amorphous oxide with a metal composition of In:Ga:Zn = 1:2:1, Zn atom (bonded to 4 O; 3.43 Å from the defect) at an O vacancy (charge 0; the missing O was bonded to 1 In and 2 Ga; nearest metals Ga at 1.4 Å, In at 1.7 Å, Ga at 2.9 Å, Zn at 3.3 Å and Ga at 3.4 Å) by DFT (r2SCAN) (remark: not checked against measurements; a learned potential made the glass; with the core hole its sign may differ) -> initial-state Zn 1s binding-energy shift (relative to its element's mean in the defect-free film) 0.22 eV, initial-state Zn 1s binding-energy shift (relative to the same atom without the defect) 0.08 eV
wurtzite ZnO with Sn on 4.17% of the cation sites and compensating vacancies on 4.17% of the cation sites, stress-free, one quasi-random Zn44Sn2O48 cell by hybrid DFT (HSE06) (remark: not checked against measurements) -> longitudinal sound speed along c at open circuit 5.66 km/s
vacancy left by removing one Si atom from the Si-terminated (011) surface of MnP-type RhSi, ideal cut, lowest-energy termination by DFT-PBEsol (remark: not checked against measurements) -> effective formation energy (against the bulk, stoichiometric crystal at 300 °C) 1.31 eV
ZrRhSn (P-62c), r2SCAN structure by PBEsol + Boltzmann transport with a constant mean free path (remark: the same calculation in r2SCAN missed its lab check; so anisotropic that a polycrystal's value can lie far from the mean) -> ordinary weak-field Hall coefficient at 295 K (negative if electron-like) (field along a) -9.17 ×10⁻¹⁰ m³/C, ordinary weak-field Hall coefficient at 295 K (negative if electron-like) (field along c) -16.7 ×10⁻¹⁰ m³/C, ordinary weak-field Hall coefficient at 295 K (negative if electron-like) (averaged over directions) -11.7 ×10⁻¹⁰ m³/C
O-deficient, La-doped monoclinic Hf0.5Zr0.5O2 (P21/c), 6.25% of cation sites holding La and 1.56% of O sites empty for charge neutrality, clamped to the polar phase's (111) plane at +1% biaxial strain, in its own lowest orientation, one quasi-random Hf15Zr15La2O63 cell by r2SCAN+rVV10 -> density 8.196 g/cm³, effective polar phonon frequency 328 cm-1
a-HfO2 (6.7 OH/nm²), reaction HfCl4 → HfCl3* + Cl* at a full inhibitor layer of butylphosphonic acid (bound by BuPO3H2 + OH* → PC4H10O3* + H2O; 3.3 per nm²), less one molecule per cell,, 1.19 nm² cell by rev-vdW-DF2//r2SCAN+rVV10 (remark: not checked against measurements; an unconfirmed saddle; one patch of a glass that a learned potential made) -> transition-state energy (relative to the separated reactants) -1.42 eV, activation barrier (from the adsorbed state) 0.10 eV, shift of the transition-state energy by the inhibitor (inhibited less uninhibited surface, each at its best site) 0.35 eV
a-SiO2 (4.1 OH/nm²), B atom (bonded to 3 Cl, and to O of the surface) of intact adsorbed BCl3, coverage 0.69 per nm² by PBEsol ΔSCF on r2SCAN+rVV10 geometries (remark: not checked against measurements; one small patch, and a learned potential made the glass; the surface is metastable, as it has a lower form) -> core-level B 1s binding-energy shift (relative to B bonded to 3 Cl in gaseous BCl3) -0.86 eV
SiMe3(NMe2) adsorbed on bare rutile SnO2(110), coverage 0.78 per nm², intact by ωB97M-V//r2SCAN+rVV10 (remark: not checked against measurements; depends on the slab's thickness; at best metastable, as a reacted form is lower in r2SCAN+rVV10) -> adsorption energy (negative if bound) -1.95 eV
perovskite SrTiO3 with 3 Ba for Sr in 4 formula units, lowest arrangement found, (110) film clamped to the lattice of SrRuO3, space group Pmm2, pseudocubic axes a ≤ b by DFT-PBEsol (remark: the same calculation in r2SCAN+rVV10 missed its lab check; for one orientation of the dopants; the cell is polar, so this may be a frozen ferroelectric's response; r2SCAN+rVV10 missed a lab check of how strain shifts anatase's soft mode; omits the quantum motion that keeps real SrTiO3 non-polar) -> soft-mode frequency along a 176 cm-1, soft-mode frequency along b 176 cm-1, soft-mode frequency along c 99 cm-1, soft-mode share of the ionic permittivity along a 0.18, soft-mode share of the ionic permittivity along b 0.18, soft-mode share of the ionic permittivity along c 0.70
platinum (Pt) (Fm-3m), free-standing (110) slab, 3.05 nm thick,, 22 atomic layers, 300 K, current along [1-10] by RPBE on rescaled PBEsol geometries (remark: not checked against measurements) -> ballistic conductance per width (Fermi level shifted by -0.2 eV) 70.2 G₀/nm, ballistic conductance per width (Fermi level shifted by -0.1 eV) 74.3 G₀/nm, ballistic conductance per width (Fermi level shifted by +0.1 eV) 62.1 G₀/nm, ballistic conductance per width (Fermi level shifted by +0.2 eV) 52.1 G₀/nm
cobalt metal (Co) (P63/mmc), Cr_Co at a basal <a>-type edge dislocation, Burgers vector 1/3⟨11-20⟩, line along ⟨1-100⟩, glide plane (0001), one defect per 8.7 Å of line by RPBE -> distance from Cr to its nearest atom (in the bulk) 2.51 Å, Löwdin charge of Cr (in the bulk) 0.24 e, Hirshfeld moment of Cr (in the bulk) 2.33 μB
amorphous InGaZnO4 of low density (4.75 g/cm³), Zn atom (bonded to 4 O; 3.42 Å from the defect) at interstitial H (charge +1; as a hydroxyl; nearest metals Zn at 2.5 Å, Ga at 2.6 Å, Zn at 2.6 Å, In at 2.6 Å and In at 2.8 Å) by LAK on r2SCAN geometries (remark: such values missed their lab check; a learned potential made the glass) -> quadrupole coupling C_Q of ⁶⁷Zn 28.1 MHz